{"formula": "CH3C(C)CHC(CH2)CH3 adsorbed on Ru(0001)", "xc": "r²SCAN+rVV10//rev-vdW-DF2", "remark": "the same calculation in rev-vdW-DF2 missed its lab check", "formation energy relative to CH4(g) and H2(g) [eV]": 4.83}